Simulation summary

HISS gives H interstitial in amorphous In-Si-O (In:Si = 14:1) (independent structural model 6 with 152 atoms) (remark: a learned potential made the glass; not checked against measurements; the trap may ionise in a larger cell) a thermodynamic (+1/-1) level measured downwards from the conduction band minimum, with the site optimized separately for each charge state of -0.94 eV.

DFT (r2SCAN) gives an O atom (bonded to 1 In, 2 Ga and 1 Zn; 2.91 Å from the defect) at interstitial H (charge -1; as H on metal; nearest metals In at 1.8 Å, In at 1.9 Å, Zn at 2.7 Å, Zn at 3.0 Å and In at 3.2 Å) in amorphous In-Ga-Zn oxide (In:Ga:Zn = 2:1:1) (remark: such values missed their lab check; a learned potential made the glass; usually not the lowest form at this charge) an oxygen-17 quadrupolar coupling C_Q of -1.16 MHz and a quadrupolar asymmetry parameter η_Q of 0.58.